Simulation summary

- LiBiNb2O6 [P4/mmm]: SevenNet-l3i5 (machine-learned potential) volume 13 Å³/atom
- CuWMoAl [F-43m]: EAM (force field) (remark: without LO-TO splitting) top optical phonon 273 cm-1
- VPt2Si3 [Pmc21]: PET-OMat-S (machine-learned potential) energy of formation -0.6 eV/atom
- Ag4OS [P-43m]: MACE-MPA-0 (machine-learned potential) volume 23 Å³/atom